First-principles data

formula & space group & system & functional & remark & result \\
\hline
YV0.25Co0.75O3 & Pnma & disordered solid solution & r2SCAN+U & - & mean nearest neighbour distances (V–O) 1.95 Å; mean nearest neighbour distances (Co–O) 1.98 Å \\
HoCu4Ag & F-43m & (100) face, outermost layer 2 Cu, subsurface Ho & r2SCAN meta-GGA & - & work function 4.3 eV \\
rhombohedral barium titanate & R3m & (11-20) face, outermost layer a half layer of O, subsurface BaTiO & r2SCAN meta-GGA & - & filled surface states above valence top 0.21 eV; tensile surface stress averaged over directions 0.1 N/m \\
CaF2 & - & N migration by the interstitial mechanism, fluorite-type, charge +1, unpaired electrons: 2 & HSE06 hybrid DFT & this method missed its lab check & migration barrier (in all three dimensions) 0.91 eV \\
Gd0.333Y2.667GaO6 & Cmc21 & disordered solid solution & r2SCAN meta-GGA & - & mixing energy 0.6 meV/atom; interaction parameter 0.019 eV per shared site; density 5.67 g/cm³; volume above Vegard's law 0.0 % \\
ordered CdSnAs0.5P1.5 & C2 & As monovacancy & DD-RSH-CAM & - & transition level above valence band (+1/0) 0.40 eV; transition level below conduction band (+1/0) 0.60 eV; transition level above valence band (0/-1) 0.64 eV; transition level below conduction band (0/-1) 0.36 eV \\
C15H10CdO6 & P2/c & F on O's site, site 2e at 0 0.51 0.25, in equilibrium with the phases into which the crystal would decompose & r2SCAN+rVV10 with HSE06 band edges & further charges may be stable & formation energy with Fermi level in mid gap 1.01 eV \\
wolframite-type ScTaO4 & P2/c & Zr on Sc's site, in the growth that favours it most & r2SCAN with HSE06 band edges & - & formation energy with Fermi level in mid gap -1.40 eV \\
MgBeTe2 & I-42d & (110) face, outermost layer Te, subsurface MgBe, from the bulk band edges & r2SCAN+rVV10 & - & ionization energy 5.7 eV \\
phenakite-type FLiBe & - & (21-31) face, outermost layer Li, subsurface Li and 3 F, from the bulk band edges & HSE06 hybrid DFT & - & ionization energy 10.3 eV \\
(Ag0.625Cu0.375)2CdGeS4 & Pmn21 & disordered solid solution & r2SCAN meta-GGA & - & volume 22 Å³ per atom \\
cementite-type Pd3Si & - & Sr as a dilute alloying solute & r2SCAN meta-GGA & it replaces Pd; with a chemical potential of -0.38 eV for the replaced atom & heat of solution from its element 0.36 eV \\
KHgCoCl6 & C2 & - & r2SCAN+U+rVV10 & - & formation energy -1.0 eV per atom \\
AuAlSe2 & Ibam & (010) face, outermost layer Se, subsurface AuAl, from the bulk band edges & r2SCAN+rVV10 & - & ionization energy 5.0 eV \\
TiNi2Cu & Pmmn & (010) surface, ending in TiCu over 2 Ni and, on the other side, ending in 2 Ni over TiCu & r2SCAN meta-GGA & - & mean surface energy 2.57 J/m²; mean tensile surface stress averaged over directions 1.6 N/m \\
CoSb2-type rhodium diphosphide & - & H interstitial, optimal growth conditions for forming the defect & r2SCAN with HSE06 band edges & further charges may be stable & formation energy with Fermi level at valence band top (charge +1) 1.33 eV; formation energy with Fermi level at valence band top (charge 0) 2.05 eV; formation energy with Fermi level at valence band top (charge -1) 2.60 eV \\
AgCuCdSiS4 & I-4 & P-on-Si substitution, optimal growth conditions for forming the defect & r2SCAN with HSE06 band edges & further charges may be stable & formation energy with Fermi level in mid gap 0.72 eV \\
Ba3NF3 & P21/m & F vacancy, site 2e at 0.65 0.25 0.61 & r2SCAN with HSE06 band edges & further charges may be stable & emission width at 300 K (hole capture at charge 0) 0.43 eV \\
ordered Hg0.5Cd0.5Se0.5S0.5 & R3m & (01-18) face, outermost layer HgSe (out of HgCdSeS), subsurface HgCdSeS, from the bulk band edges & HSE06 hybrid DFT & - & ionization energy 6.1 eV \\
LaAu2In2 & I4/mmm & (112) surface, ending in Au over LaIn2 & r2SCAN meta-GGA & - & tensile surface stress averaged over directions 1.0 N/m \\
Ba5Bi2O10 & Cc & - & r2SCAN meta-GGA & - & nearest neighbours (Bi–O) 2.05 Å; nearest neighbours (Ba–O) 2.50 Å \\
ordered Hg0.5Zn0.5S & P-4m2 & S-on-Hg antisite & r2SCAN with HSE06 band edges & - & transition level above valence band (+2/+1) 0.03 eV; transition level below conduction band (+2/+1) 1.50 eV; transition level above valence band (+1/0) 0.47 eV; transition level below conduction band (+1/0) 1.06 eV; transition level above valence band (0/-2) 1.43 eV; transition level below conduction band (0/-2) 0.10 eV \\
calcium chromate & I41/amd & Mn-on-Ca substitution & r2SCAN with HSE06 band edges & - & transition level above valence band (+2/+1) 0.29 eV; transition level below conduction band (+2/+1) 3.41 eV; transition level above valence band (+1/0) 1.84 eV; transition level below conduction band (+1/0) 1.86 eV \\
silver manganese phosphate & P-1 & (001) face, outermost layer O, subsurface P & r2SCAN+U & - & surface energy 0.7 J/m² \\